DFT results

hexagonal K$_2$CdZnAs$_2$ [P$\bar{6}$m2, No. 187] by PBEsol => mean atomic volume 27.8 Å^3/atom